Computed values

We ran HISS on tantalum replacing vanadium in orthorhombic Al4VO7 in Cmcm (substitution level 1/4) (remark: doubtful) and found that its calculated largest eigenvalue gap in the neighborhood of the Fermi level is 1.669 eV.

When neutral antisite zinc on the cadmium sublattice (next to 1 S and 3 Se) in trigonal Zn3CdS3Se in P3m1 (periodic cell with 48 atoms) is calculated with DD-r²SCANH, the calculated largest eigenvalue gap in the neighborhood of the Fermi level is 2.515 eV and the calculated highest occupied to lowest unoccupied eigenvalue gap is 2.515 eV.